[r²SCAN+rVV10] otherwise hydrogen-covered silicon (001)-(2×1) surface, reaction SiH3CH3(g) → SiH2CH3* + H* (dissociative adsorption) at the two atoms of one dimer (bare Si and bare Si), 2.36 nm² surface cell: d(Si–Si) at the TS (bond formed) = 2.85 angstrom, d(H–Si) at the TS (bond formed) = 1.60 angstrom, TS bond length of the Si–H bond that is cleaved = 1.72 angstrom, lower-bound estimate of the transition structure's imaginary frequency = 129 cm-1